Calculated properties

DFT-r2SCAN predicts that vacancy-mediated migration of tin in cubic NbC (space group Fm-3m, cubic) (on C's site, paired with a vacancy of C, rich limits set by the pure elements or spontaneous vacancies, ignoring other compounds) (remark: this method missed its lab check; diffusion in real samples may be far faster) has an Ea for diffusion, equilibrium cv, Nb-rich of 2.84 eV and an Ea for diffusion, equilibrium cv, C-rich of 2.90 eV.

RPBE on r2SCAN geometries gives vacancy-mediated migration of chromium in cubic CoSi2 (space group Fm-3m, cubic) (on Co's site, paired with a vacancy of Co, rich limits set by the pure elements or spontaneous vacancies, ignoring other compounds) (remark: the same calculation in r2SCAN missed its lab check; an upper bound; diffusion in real samples may be far faster) an Ea for diffusion, equilibrium cv, Co-rich of 3.32 eV and an Ea for diffusion, equilibrium cv, Si-rich of 2.08 eV.